Q: What does r2SCAN give for Ta2NiPdAl2 (space group C2/m)?
A: The average of the 6 shortest interatomic distances from the Ni site is 2.480 angstrom.